compound, system, functional, "interatomic distance d_S–O from the defect S, averaged over 2 adjacent O atoms [Å]"
monoclinic HfO2, "sulfur–titanium defect pair (S_{O}–Ti_{Hf}), q = +4, 3-coordinate O site, point group C1", RPBE at r²SCAN's lattice, 1.596